DFT results

Formula  Case  Functional  Remark  Stable charge across the gap of amorphous InGaZnO4 [e]
defect complex of an oxygen vacancy and an added hydrogen atom near the a-Al2O3/a-InGaZnO4 heterointerface  distance from interface 2 into the amorphous Al2O3: 0.4 Å  hybrid DFT (HSE06)  one site in one model; shallow levels aren't counted; the passivant doesn't stay bonded at the defect; includes a wider rearrangement of the stack  3
tin substituting for gallium near the interface of amorphous SiO2 on amorphous InGaZnO4, model 2  distance from interface 1 into the amorphous InGaZnO4: 2.5 Å  DFT (r2SCAN)  one site in one model; shallow levels aren't counted; includes a wider rearrangement of the stack  1